First-principles data

We ran optB88-vdW//rev-vdW-DF2 on the reaction MoO(NH2)Cl4* → MoO(NH)Cl4* + H* on Mo/N-terminated β-Mo2N(001) (remark: the same calculation in rev-vdW-DF2 missed its lab check) and found that its ETS − EIS, with the adsorbed reactant as initial state is 1.21 eV. We ran rev-vdW-DF2 on cyclo[C(C)CHCHCHCH]* → cyclo[C(C)CCHCHCH]* + H* on Ir(211) (remark: this method missed its lab check) and found that its ETS − EIS, with the adsorbed reactant as initial state is 0.87 eV. When the dissociation of adsorbed CH3CH into adsorbed CH2CH and H on the Al/Ir-terminated IrAl(110) surface is calculated with RPBE//rev-vdW-DF2, the ETS − EIS, with the adsorbed reactant as initial state is 0.67 eV. When Al(CH3)2Cl2(a) → Al(CH3)Cl2(a) + CH3(a) at the Al-terminated Al3Ti(110) surface is calculated with r²SCAN+rVV10//rev-vdW-DF2 (remark: the same calculation in rev-vdW-DF2 missed its lab check), the ETS − EIS, with the adsorbed reactant as initial state is 1.10 eV. When the reaction Mo((CH3)3CN)* → Mo* + (CH3)3CN* on Si-terminated hexagonal MoSi2(10-11) is calculated with optB88-vdW//rev-vdW-DF2 (remark: the same calculation in rev-vdW-DF2 missed its lab check; the saddle has no imaginary mode on a rigid slab; the barrier may be too low, as DFT didn't follow the whole path), the ETS − EIS, with the adsorbed reactant as initial state is 1.10 eV. When the reaction OH* → H* + O* on Ni(111) is calculated with optB88-vdW//rev-vdW-DF2 (remark: the same calculation in rev-vdW-DF2 missed its lab check), the ETS − EIS, with the adsorbed reactant as initial state is 1.09 eV. When *BHF → *BF + *H over Rh(211) is calculated with rev-vdW-DF2 (remark: this method missed its lab check; the saddle is mainly another motion than the bond's breaking), the ETS − EIS, with the adsorbed reactant as initial state is 0.02 eV. When the reaction Pt(MeCp)* → Pt* + (MeCp)* on Pt(111) is calculated with rev-vdW-DF2 (remark: this method missed its lab check), the ETS − EIS, with the adsorbed reactant as initial state is 0.60 eV.